DFT results

compound  space group  case  method  remark  isotropic ²⁹Si hyperfine coupling a [MHz]  axial ²⁹Si hyperfine coupling b (A∥ = a + 2b) [MHz]
diamond cubic Si  Fd-3m  Mn substitutional, charge +1, spin 1, about Td symmetry, nucleus: Si with 4 Si at 2.36 Å, 7.69 Å from the atom with the most spin, mean of 12 alike  HSE06  may be spin-contaminated; the isotropic part lacks core polarization  1.23  0.79